DFT results

[DFT (PBEsol)] HfSn2GeO8 (space group Immm, no. 71): static dielectric constant κ = 19.0
[DFT (PBEsol)] RbCl3 (space group R-3m, no. 166): static dielectric constant κ = 7.2
[DFT (PBEsol)] AuBS2 (space group P2_1, no. 4) (remark: doubtful): static dielectric constant κ = 14.1
[GAM] Rb2NiH4 (space group I4/mmm, no. 139): static dielectric constant κ = 5.8